{"compound": "3C-SiC", "space_group": "F-43m", "system": "Ge substituting for Si, 1 in 16", "method": "PBE+D2", "substitution energy [eV]": 1.3}
{"compound": "monoclinic Mo1 Se2 Te2 W1", "space_group": "Cm", "method": "DFT (LDA)", "hole mass (harmonic mean over directions) [m_e]": 1.450}
{"compound": "NbSe2", "space_group": "P63/mmc", "system": "neutral Nb vacancy, 24-atom cell", "method": "DFT (LDA)", "density of states within about 0.4 eV of the Fermi level [states/eV per atom]": 0.596}
{"compound": "orthorhombic Al5 As3 P1 Sb1 (010)", "space_group": "Imm2", "system": "film thickness 6.1 Å", "method": "PBE+D3(BJ)", "remark": "doubtful: it includes the strain energy of another functional's geometry", "surface energy [J/m²]": 1.0}
{"compound": "TaNbC2", "space_group": "P-3m1", "system": "(10-10) surface, 13.5 Å film", "method": "DFT-PBE", "work function [eV]": 4.7}
{"compound": "orthorhombic Ge1 S2 Sc2 Se2", "space_group": "Imm2", "method": "DFT-PBE", "formation energy [eV per atom]": -1.3}
{"compound": "IrO2", "space_group": "P42/mnm", "system": "(100) surface, 11.2 Å film", "method": "DFT-PBE", "computed band gap [eV]": 0.0, "experiment": "bulk IrO2 (rutile, P42/mnm): band gap 0 eV (metallic, no gap)"}
{"compound": "rock-salt ZrN", "space_group": "Fm-3m", "system": "(110) surface, 4.8 Å film", "method": "DFT (LDA)", "remark": "doubtful: it includes the strain energy of another functional's geometry", "surface energy [J/m²]": 3.2}